{"compound": "amorphous InGaZnO4", "system": "O atom (bonded to 1 In, 1 Ga and 1 Zn; to 3 In, 1 Ga and 1 Zn without the defect; 2.39 Å from the defect) at an O vacancy (charge +2; the missing O was bonded to 2 In and 1 Zn; nearest metals Zn at 2.1 Å, In at 2.2 Å, In at 2.4 Å, Ga at 3.1 Å and Ga at 3.4 Å)", "method": "DFT-r2SCAN", "remark": "such values missed their lab check; a learned potential made the glass", "C_Q(¹⁷O) [MHz]": 3.12, "asymmetry parameter η of the electric field gradient tensor": 0.69}